crystal	space group	case	functional	result
ScZr4N5	I4/m	(110) face, 15.2 Å film	r2SCAN	average distance from each atom to its closest neighbor 2.198 Å; distance between the top and bottom atomic planes of the slab 14.19 Å; shortest interatomic contact 2.061 Å
CoPd2	C2/m	-	MEAM (force field)	softest optical mode frequency at q = 0 (negative if unstable) 99.41 cm⁻¹
Ta4W5	P-3m1	(10-10) face, 3.9 Å film	HSE06	E_vac − E_F 4.24 eV
Y3ScSb3Te	Amm2	-	HSE06	calculated electronic band gap 0.00 eV
BaLaAu4	P6/mmm	-	r2SCAN	N(E) within ~0.2 eV of E_F 0.583 states/eV per atom
V5Ru6Si	Cmmm	-	PBEsol	N(E) within ~0.4 eV of E_F 1.038 states/eV per atom
La3FeAl2O9	P-3m1	neutral La vacancy (site 2 of 2), 45-atom cell	PBEsol	average nearest-neighbor outward relaxation at the defect site 0.134 Å; largest displacement of a host atom 0.167 Å
HfZr4N5	I4/mmm	-	HSE06	N(E) within ~0.4 eV of E_F 0.269 states/eV per atom
MgS2C2O6F6	R-3	atomically thin sheet, 2 layers	rVV10	calculated electronic band gap 6.50 eV
HfTiNbSi6	Imm2	-	PBEsol	N(E) within ~0.2 eV of E_F 0.567 states/eV per atom
MgBrAt	C2/m	atomically thin sheet, 1 layer	HSE06+D3	E_vac − E_CBM 2.41 eV
Os4Sb4TeS3	P1	-	PET-MAD-S 1.6 (machine-learned potential)	polycrystalline transverse sound velocity 3.024 km/s; Debye temperature from elastic wave velocities 368.4 K
CuHg2AlTe4	Pmn21	-	HSE06	formation enthalpy -0.39 eV atom⁻¹
BeCdSn2As4	I-4	(100) face, 5.8 Å film	r2SCAN+rVV10	E_vac − E_CBM 4.24 eV
FePt4Zn	P4/mmm	-	PBEsol+DMFT	max. long-lived d moment (PM state) 2.551 μ_B; largest instantaneous d-shell magnetic moment 2.773 μ_B
Ga4NAs2Sb	I-4	P_N, 1 in 4	SevenNet-0+D3(BJ) (machine-learned potential)	ΔE_sub -1.24 eV